| Compound | System | Method | Remark | Result |
|---|---|---|---|---|
| Cl substituting for O in an orthorhombic Hf$_{0.5}$Zr$_{0.5}$O$_{2}$ stack between TiN(111) electrodes with 5.6 nm⁻² excess O | distance to the outermost electrode plane 1.6 Å, interface 2, neighbours: 3 Ti, 1 Zr, sheet density 6.3×10¹³ cm⁻² | DFT (r2SCAN) | one site in one model | electrons donated by the defect to the electrode (Bader) 0.49; distance from the Cl atom to its nearest bonded neighbour, Ti 2.43 angstrom; q$_{B}$(Cl), the net Bader charge -0.82 e |
| F_O substitution in the TiN(001)/amorphous Ta$_{2}$O$_{5}$/TiN(001) sandwich | distance to the outermost electrode plane 2.0 Å, interface 1, neighbours: 2 Ta, 1 Ti, sheet density 8.6×10¹³ cm⁻² | DFT (r2SCAN) | one site in one model; includes another atom's leaving its site | electrons donated by the defect to the electrode (Bader) 0.40; distance from the F atom to its nearest bonded neighbour, Ta 2.12 angstrom; q$_{B}$(F), the net Bader charge -0.80 e |